W in #227 ((001) in-plane biaxial strain of +2.25%) was studied in HSE06 hybrid DFT, where its N(E) within ~0.2 eV of EF equals 0.748 states/eV per atom.
Ag₂CoSc₃ in #123 ((001) biaxial strain, ε∥ = +2.25%, ε⊥ = 0) was studied in LAK, where its N(E) within ~0.2 eV of EF equals 0.586 states/eV per atom, its spin polarization P close to the Fermi level equals 13.23 % and its largest atomic spin magnetic moment equals 1.537 Bohr magnetons.
AlPt₄ in #87 was studied in AM05, where its N(E) within ~0.2 eV of EF equals 1.062 states/eV per atom.
Within AM05, Hf5Mo4 in P-3m1 is found to have a N(E) within ~0.2 eV of EF of 1.150 states/eV per atom.
Within DFT-LDA, GeTa in #194 is found to have a N(E) within ~0.2 eV of EF of 0.831 states/eV per atom.
Within r2SCAN-L, Rb2CuPo2 in Ibam is found to have a N(E) within ~0.2 eV of EF of 0.941 states/eV per atom.
Within DFT-LDA, IrCuAl in Imma is found to have a N(E) within ~0.2 eV of EF of 0.424 states/eV per atom.
IrNbSi in #189 was studied in r2SCAN meta-GGA, where its N(E) within ~0.2 eV of EF equals 0.725 states/eV per atom.